First-principles data

At the HSE06 on r2SCAN+rVV10 geometries level, wurtzite AlN with 16.7% Fe on the cation sublattice (σ = 0, Al40Fe8N48 SQS (one configuration), lowest path found for P reversal of 48 f.u., no constraint on the path) (remark: not checked against measurements; an electronic state is unsure) shows a ferroelectric switching barrier of 83.1 meV per formula unit.
According to r2SCAN+rVV10//rev-vdW-DF2, solid In(C9H16NO2)3 (C9H16NO2 has SMILES CCOCCN=C(C)C=C(C)[O-]) (molecular crystal, space group P21/c, 4 formula units per primitive cell, hypothetical packing copied from the Ga analogue) (remark: the same calculation in rev-vdW-DF2 missed its lab check on differences between like compounds) has a static sublimation energy without vibrational contributions of 180.2 kJ/mol and a sublimation enthalpy at 298 K, estimated as the static lattice energy magnitude minus 2RT of 175.3 kJ/mol.
At the HSE06 level, a missing Si atom close to the Si2N2O/Si(001) heterointerface (at a depth of 3.5 Å in the Si from interface 1, site bound to 4 Si, Fermi energy at the Si valence band edge, Si as reference state) (remark: one site in one model; a nearby site is lower; a lower state of another sort isn't counted; a broken-symmetry spin state; not checked against measurements) shows an E_f (q = +2) of 4.51 eV and an E_f (q = -1) of 5.05 eV.
According to r2SCAN on r2SCAN+rVV10 geometries, a surface W atom (bonded to 10 W, and to C of the adsorbate; level with the adsorbate-free surface's top heavy atom) beside the adsorbed product of the step AlMe2(OiPr) → AlMe(OiPr)* + Me* on clean W(110) (areal coverage of 0.88 per square nanometer) (remark: the product may have lower forms) has a Bader effective charge of tungsten in the ground state of 0.21 e and a q_Bader(W) with the core hole (hole charge included) of -0.37 e.
According to r²SCAN, In_Hf defect near the interface between amorphous HfO2 and the amorphous InGa3Zn2O8 beneath it (6-coordinated site (all O) in amorphous HfO2, 2.2 Å away from interface 2) (remark: one site in one model; a metastable level in HSE06; the glass itself may hold the carrier; the same calculation in HSE06 missed its lab check) has a thermodynamic charge-state transition energy (0/-1) measured from the valence band top of amorphous InGa3Zn2O8 of 0.18 eV.
According to r²SCAN, an O atom (neighbours In at 2.11 Å (which has 5 O), In at 2.19 Å (6 O), In at 2.31 Å (6 O), In at 2.34 Å (6 O), In at 2.62 Å (6 O); 2.44 Å from the defect) at an O vacancy (charge +2; the missing O was bonded to 3 In; nearest metals In at 2.2 Å, In at 2.3 Å, In at 2.4 Å, In at 3.1 Å and In at 3.2 Å) in a-In2O3 (remark: not checked against measurements; a learned potential made the glass; without the cell's charged background, about 0.2 eV higher per unit of positive charge; with the core hole its sign may differ) has an initial-state O 1s core-level binding energy shift relative to the O average in the defect-free film of 0.43 eV and a defect-induced initial-state shift in the O 1s binding energy of the same atom of 0.51 eV.
According to r²SCAN, an O atom (bonded to 2 Ga and 1 Zn; 2.65 Å from the defect) at interstitial H (charge -1; as a hydroxyl; nearest metals Zn at 2.2 Å, Zn at 2.5 Å, Ga at 2.5 Å, Ga at 2.7 Å and Ga at 2.7 Å) in gallium zinc oxide (amorphous, 2 Ga per 1 Zn) (remark: not checked against measurements; a learned potential made the glass; the structure isn't a minimum in HSE06; metals trap two of the electrons; includes a lasting rearrangement of the glass; without the cell's charged background, about 0.2 eV higher per unit of positive charge; with the core hole its sign may differ) has an initial-state O 1s core-level binding energy shift relative to the O average in the defect-free film of -0.04 eV and a defect-induced initial-state shift in the O 1s binding energy of the same atom of -0.06 eV.
According to harmonic transition-state theory on RPBE//rev-vdW-DF2, the dissociation of adsorbed CH3CH2I into adsorbed CH2CH2I and H on PF3-precovered Ru(0001) (2.9 PF3 per nm²) (lateral cell area: 1.02 nm²) has a log10 of the forward rate coefficient in s⁻¹ at 200 °C of -0.4, a log10 of the forward rate coefficient in s⁻¹ at 300 °C of 1.8 and a log10 of the forward rate coefficient in s⁻¹ at 400 °C of 3.3.